Compound, Space group, Theory, Result
Na6PoO5, I4mm, r2SCAN, nearest neighbours (Po–O) 2.12 Å; nearest neighbours (Na–O) 2.22 Å
Ba4AsOTe, Cmcm, r2SCAN+rVV10, nearest neighbours (Ba–O) 2.59 Å; nearest neighbours (Ba–As) 3.21 Å; nearest neighbours (Ba–Te) 3.51 Å
Cu2AgI4, P-42m, r2SCAN+rVV10, nearest neighbours (Cu–I) 2.58 Å; nearest neighbours (Ag–I) 2.76 Å
CuCoHf, Cmcm, r2SCAN, nearest neighbours (Cu–Cu) 2.46 Å; nearest neighbours (Co–Cu) 2.47 Å; nearest neighbours (Hf–Co) 2.62 Å
Sc2CoGaSe, P4/nmm, r2SCAN, nearest neighbours (Co–Ga) 2.43 Å; nearest neighbours (Sc–Co) 2.69 Å; nearest neighbours (Sc–Se) 2.73 Å
La4NiIr3, Pmm2, r2SCAN, nearest neighbours (Ni–Ir) 2.61 Å; nearest neighbours (Ir–Ir) 2.95 Å; nearest neighbours (La–Ir) 2.95 Å
Cu2V2O7, C2/c, r2SCAN+U, nearest neighbours (V–O) 1.65 Å; nearest neighbours (Cu–O) 1.90 Å
IrSr6Ba2, Fm-3m, r2SCAN, nearest neighbours (Sr–Ir) 2.94 Å; nearest neighbours (Ba–Sr) 4.37 Å